formula, case, functional, remark, net growth per cycle of molybdenum at a deposition temperature of 100 °C [atoms/nm²], net growth per cycle of molybdenum at a deposition temperature of 200 °C [atoms/nm²], net growth per cycle of molybdenum at a deposition temperature of 300 °C [atoms/nm²]
"thermal ALD of Mo on Mo(110) from Mo(N(CH3)2)4, then O3, then H2", "doses: 10 Pa for 2 s then 100 Pa for 10 s then 100 Pa for 10 s, with 5 s purges", a mean-field microkinetic model on optB88-vdW//rev-vdW-DF2 (worse than guessing on published processes), "this model missed its lab check; the model has no sink for the precursor's carbon, so any that stays limits growth; saturation is unsure, as dense layers rebuild the surface; no growth of Mo, with solid MoO2 favoured; that may be false, as this functional puts deposition too far uphill", 0.00, 0.00, 0.00